First-principles data

ScAlO3 in P63/mmc, (20-21) surface / r2SCAN / γ$_{surf}$: 1.6 J m⁻²
Ga$_2$SnBi$_2$(001) in I4/mmm, #139 / RPBE / γ$_{surf}$: 0.1 J m⁻²
LaO in P-3m1, (01-15) surface / r2SCAN+rVV10 / γ$_{surf}$: 0.9 J m⁻²
Rb$_2$HgH$_4$(111) in Fddd, #70 / r2SCAN / γ$_{surf}$: 0.2 J m⁻²
Zn$_2$NiO$_4$(103) in P4$_1$22, #91, spin polarisation off / r2SCAN (remark: may be polar) / γ$_{surf}$: 1.5 J m⁻²
Ag$_5$In$_5$Sn$_2$(SO$_4$)$_{12}$(001) in P2/m, #10 / r2SCAN (remark: may be polar) / γ$_{surf}$: 0.6 J m⁻²
Y$_5$Cu$_2$O$_4$(OH)$_2$Se$_2$S$_2$(0001) in R$\bar{3}$m, #166 / r2SCAN+D4 / γ$_{surf}$: 0.2 J m⁻²
Er2Pt9Ga3 in C2/c, (20-1) surface / r2SCAN / γ$_{surf}$: 1.6 J m⁻²
Sc3V7C8 in I4/m, (101) surface / PBEsol / γ$_{surf}$: 2.7 J m⁻²
Zr$_3$Ni$_6$Si$_2$(100) in Im$\bar{3}$m, #229 / r2SCAN / γ$_{surf}$: 2.3 J m⁻²
Ru$_2$TaIn(111) in Fm$\bar{3}$m, #225 / r2SCAN+rVV10 / γ$_{surf}$: 3.3 J m⁻²
CsCl-type CaPd(110) in Pm$\bar{3}$m, #221 / r2SCAN / γ$_{surf}$: 0.8 J m⁻²
NbNaTe2 in P21/m, no. 11, (10-1) facet / r2SCAN+rVV10 / γ$_{surf}$: 0.4 J m⁻²
Zn$_{19}$S$_{18}$(10$\bar{1}$0) in P3m1, #156 / r2SCAN (remark: may be polar) / γ$_{surf}$: 0.9 J m⁻²
Ti$_5$O$_7$(010) in C2/m, #12 / r2SCAN / γ$_{surf}$: 1.1 J m⁻²
Bi$_{12}$AuTa$_3$O$_{28}$(1$\bar{1}$0) in P1, #1 / r2SCAN (remark: perhaps lowered by a distortion) / γ$_{surf}$: 0.6 J m⁻²
AcTaO4 in P21/c, (100) surface / r2SCAN (remark: perhaps lowered by a distortion) / γ$_{surf}$: 0.6 J m⁻²
CoNiSi$_2$(100) in P2$_1$, #4, spin polarisation off / PBEsol / γ$_{surf}$: 1.5 J m⁻²
Tl(OH)F$_2$·H$_2$O(201) in Cm, #8 / r2SCAN+rVV10 (remark: perhaps lowered by a distortion) / γ$_{surf}$: 0.6 J m⁻²
ordered GaTe$_{0.5}$S$_{0.5}$(010) in Pnnm, #58 / r2SCAN+rVV10 / γ$_{surf}$: 0.1 J m⁻²
paratellurite (tellurium dioxide), (201) face / r2SCAN+rVV10 / γ$_{surf}$: 0.7 J m⁻²
Zr$_3$Ni$_4$Sn$_3$(101) in I$\bar{4}$m2, #119, spin polarisation off / r2SCAN / γ$_{surf}$: 1.8 J m⁻²
Zr2Co2Ga3Al7 in Pmm2, (010) surface, no spin / r2SCAN / γ$_{surf}$: 1.6 J m⁻²
CaGd$_2$Al$_4$SiO$_{12}$(001) in I4$_1$/acd, #142 / r2SCAN (remark: may be polar) / γ$_{surf}$: 1.9 J m⁻²